- wz-AlN:Sc (16.7 at.% of cations) with Sc in unbroken [0001] columns, stress-free, Al40Sc8N48 cell, single domain: LDA piezoelectric modulus e33 2.18 C/m², piezoelectric modulus e31 -0.75 C/m², piezoelectric modulus e15 -0.32 C/m², clamped-film piezoelectric coefficient e31,f -1.74 C/m²
- WSi₂ (space group I4/mmm), vacancy-mediated migration of silver, on W's site, paired with a vacancy of W: r2SCAN net atomic charge of Ag from Bader analysis, lowest-energy state -0.21 e, Ag magnetic moment in the lowest-energy configuration 0.0 μB, defect relaxation volume in the ground state 2.7 Å^3, shortest Ag–Si interatomic distance in the most stable configuration 2.65 Å, shortest Ag–W interatomic distance in the most stable configuration 3.21 Å
- the reaction CH3CN* → CH2CN* + H* on N/Ti-terminated TiN(100): r2SCAN+rVV10//rev-vdW-DF2 (remark: the same calculation in rev-vdW-DF2 missed its lab check) activation energy from the adsorbed reactant 1.00 eV, transition-state level on the energy profile, with the gas-phase reactant as zero 0.25 eV
- gas-phase dissociative ionization e⁻ + SnMeBr2 → SnMeBr⁺ + Br + 2 e⁻: PBE0-D3(BJ)//ωB97X-D3(BJ) (remark: not checked against measurements) thermodynamic threshold (T = 0 K) 10.43 eV
- amorphous indium gallium zinc oxide with an atomic ratio of In:Ga:Zn = 1:3:6, O atom (bonded to 1 Ga and 2 Zn at 1.79 to 1.97 Å) (the lower in coupling of 2 such), defect-free, quenched sample 2: r2SCAN with semicore states (remark: such values missed their lab check; a learned potential made the glass) C_Q (e²qQ/h) of ¹⁷O -5.09 MHz
- Al₀.₇₅Sc₀.₂₅N (wurtzite), Si content 6.25% of cation sites, compensating cation vacancies 2.08% of cation sites, (0001) film at -2% biaxial strain, one quasi-random Al32Sc12Si3N48 cell: r2SCAN+rVV10 (remark: this method missed its lab check) ε_∞,⊥ 4.78, ion-clamped dielectric constant parallel to c 5.01
- low-density amorphous InGaZnO₄ (4.75 g/cm³), O atom (bonded to 1 In, 1 Ga and 1 Zn; 3.71 Å from the defect) at an O vacancy holding one H (charge -1; as H on metal; the missing O was bonded to 2 In, 1 Ga and 1 Zn; nearest metals Zn at 2.1 Å, Ga at 2.2 Å, In at 2.6 Å, Ga at 3.2 Å and In at 3.2 Å): r2SCAN (remark: such values missed their lab check; a learned potential made the glass; it may ionize in a larger cell; metals trap two of the electrons, and in HSE06 such forms are almost never as stable as charge +1; includes a lasting rearrangement of the glass) C_Q (e²qQ/h) of ¹⁷O 4.89 MHz, asymmetry parameter η of the electric field gradient tensor 0.39
- BaIn (space group Cmcm), r2SCAN structure, axes c < a < b: r2SCAN + spin-orbit coupling + Boltzmann transport with a constant relaxation time (remark: the same calculation in r2SCAN missed its lab check on Hall coefficients for a constant mean free path; the mean Hall coefficient's sign depends on the scattering that is assumed) ordinary low-field Hall coefficient R_H for B ∥ a at 295 K (negative for electrons) -10.9 ×10⁻¹⁰ m³/C, 295 K ordinary Hall coeff. (low field, B along b, − for electrons, + for holes) 0.655 ×10⁻¹⁰ m³/C, weak-field ordinary Hall constant at 295 K for a c-axis field (positive if hole-like) -20.2 ×10⁻¹⁰ m³/C, ordinary ⟨R_H⟩ (295 K, B → 0, orientation average) -10.2 ×10⁻¹⁰ m³/C